DFT results

With r2SCAN+rVV10, we obtain for AuBiYb [#186] a bulk modulus of 63 GPa.
Calculations on FeInO3 [#148] with r2SCAN+U yield a bulk modulus of 194 GPa.
With r2SCAN, we obtain for Mg7In4 [P-6m2] a bulk modulus of 45 GPa.
Calculations on C4H10ClNO3 [#4] with r2SCAN+rVV10 yield a bulk modulus of 16 GPa.
With r2SCAN+rVV10, we obtain for C24H20N2O6 [#2] a bulk modulus of 13 GPa.
Calculations on InLuPd [#189] with r2SCAN yield a bulk modulus of 102 GPa.
Calculations on AsFe2NSr [#63] with r2SCAN yield a bulk modulus of 97 GPa.
Calculations on O5PdSrY2 [#127] with r2SCAN yield a bulk modulus of 144 GPa.